DFT results

[DD-r2SCANH with spin-orbit coupling] defect chalcopyrite mercury gallium selenide: calculated E_gap = 2.0 eV; vs experiment: band gap 1.95 eV (single crystal, photoelectric measurements)